Calculated properties

The (110) surface of Ta5WMo4 in P4/mmm (6.8 Å film) was studied in r2SCAN+D3(BJ), where its work function φ equals 4.76 eV.

Within TASK, Mo5Ta3 in P4/mmm, No. 123 is found to have a mean density of states in a window of roughly ±0.4 eV centred on E_F of 0.520 states/eV per atom.